First-principles data

We ran rev-vdW-DF2 on the band of the bend of OH bonded to Si (mixed with the Si-O stretch of OH bonded to Si; the higher in wavenumber of 2 such; one mode per cell) at the reacting site after the step O-HfI3* + H2S → O-HfI2(SH)* + HI (earlier: HfI4 binds at O-H and loses I as HI) on OH-terminated α-cristobalite SiO2(101) with 4.9 single Si-OH groups per nm² (1.6 nm² cell) (remark: not checked against measurements; the product may have lower forms) and found that its IR intensity per cell from the dynamic dipole normal to the surface is 240 km/mol.